DFT results

According to HSE06 + SOC, hole transport in tungsten molybdenum selenide (WMo2Se6) (P3m1, trigonal) has a Seebeck coefficient S at T = 600 K and doping concentration 1e+18 cm⁻³ of 507 μV/K, a Seebeck coefficient S at T = 600 K and doping concentration 1e+19 cm⁻³ of 311 μV/K, a Seebeck coefficient S at T = 600 K and doping concentration 1e+20 cm⁻³ of 144 μV/K and a Seebeck coefficient S at T = 600 K and doping concentration 1e+21 cm⁻³ of 67 μV/K.
At the HSE06 + SOC level, hole transport in barium hexafluoroplatinate (BaPtF6) (R-3m, rhombohedral) (remark: The holes are so heavy that they may hop rather than move in bands, which the calculation assumes) shows a Seebeck coefficient S at T = 600 K and doping concentration 1e+18 cm⁻³ of 834 μV/K, a Seebeck coefficient S at T = 600 K and doping concentration 1e+19 cm⁻³ of 636 μV/K, a Seebeck coefficient S at T = 600 K and doping concentration 1e+20 cm⁻³ of 437 μV/K and a Seebeck coefficient S at T = 600 K and doping concentration 1e+21 cm⁻³ of 234 μV/K.
According to r2SCAN + SOC, conduction electrons in yttrium bismuth oxide (YBiO4) (C2/c, monoclinic) has a Seebeck coefficient S at T = 600 K and doping concentration 1e+18 cm⁻³ of -462 μV/K, a Seebeck coefficient S at T = 600 K and doping concentration 1e+19 cm⁻³ of -268 μV/K and a Seebeck coefficient S at T = 600 K and doping concentration 1e+20 cm⁻³ of -106 μV/K.
According to r2SCAN + SOC, conduction electrons in Ga2CaTeO6 (C2/c, monoclinic) has a Seebeck coefficient S at T = 600 K and doping concentration 1e+18 cm⁻³ of -706 μV/K, a Seebeck coefficient S at T = 600 K and doping concentration 1e+19 cm⁻³ of -507 μV/K, a Seebeck coefficient S at T = 600 K and doping concentration 1e+20 cm⁻³ of -309 μV/K and a Seebeck coefficient S at T = 600 K and doping concentration 1e+21 cm⁻³ of -112 μV/K.
At the HSE06 + SOC level, conduction electrons in zinc scandium selenide (ZnSc2Se4) (Fd-3m, cubic) shows a Seebeck coefficient S at T = 600 K and doping concentration 1e+18 cm⁻³ of -407 μV/K, a Seebeck coefficient S at T = 600 K and doping concentration 1e+19 cm⁻³ of -218 μV/K and a Seebeck coefficient S at T = 600 K and doping concentration 1e+20 cm⁻³ of -77 μV/K.
At the HSE06 + SOC level, hole transport in AuLa2As2O (C2/m, monoclinic) shows a Seebeck coefficient S at T = 600 K and doping concentration 1e+18 cm⁻³ of 15 μV/K, a Seebeck coefficient S at T = 600 K and doping concentration 1e+19 cm⁻³ of 243 μV/K and a Seebeck coefficient S at T = 600 K and doping concentration 1e+20 cm⁻³ of 133 μV/K.
At the HSE06 + SOC level, hole transport in Ga4ZnAs4S (R3m, rhombohedral) shows a Seebeck coefficient S at T = 600 K and doping concentration 1e+18 cm⁻³ of 474 μV/K, a Seebeck coefficient S at T = 600 K and doping concentration 1e+19 cm⁻³ of 281 μV/K, a Seebeck coefficient S at T = 600 K and doping concentration 1e+20 cm⁻³ of 131 μV/K and a Seebeck coefficient S at T = 600 K and doping concentration 1e+21 cm⁻³ of 50 μV/K.
According to HSE06 + SOC, conduction electrons in calcium bismuth tin oxide (CaBi2SnO6) (R3, rhombohedral) has a Seebeck coefficient S at T = 600 K and doping concentration 1e+18 cm⁻³ of -684 μV/K, a Seebeck coefficient S at T = 600 K and doping concentration 1e+19 cm⁻³ of -486 μV/K, a Seebeck coefficient S at T = 600 K and doping concentration 1e+20 cm⁻³ of -290 μV/K and a Seebeck coefficient S at T = 600 K and doping concentration 1e+21 cm⁻³ of -110 μV/K.